Calculated properties

[BEEF-vdW] HfTi4Se8Te2 in P-3m1: N(E) within ~0.4 eV of EF = 0.442 states/eV per atom
[OFR2] Au3Ag7Al in P3, neutral Ag-on-Au antisite, 33-atom cell: N(E) within ~0.4 eV of EF = 0.286 states/eV per atom
[AM05] NbCr4Ga in F-43m, neutral vacant Nb site, 24-atom supercell: N(E) within ~0.4 eV of EF = 0.875 states/eV per atom
[TASK] Ag4Al7 in P1, neutral N at an interstitial site, 33-atom supercell: N(E) within ~0.4 eV of EF = 0.266 states/eV per atom